Computed values

cubic ScS(100) grown on fcc Ac(100) by r2SCAN+rVV10 -> ideal work of separation (W_sep) 1.14 J/m², minimum distance across the interface d_min 3.02 Å, work function difference (ScS minus Ac) 0.114 eV
cubic Na2S(111) grown on antifluorite Be2C(111) by r2SCAN+rVV10 -> ideal work of separation (W_sep) 0.335 J/m², minimum distance across the interface d_min 2.33 Å, interface dipole potential -1.37 eV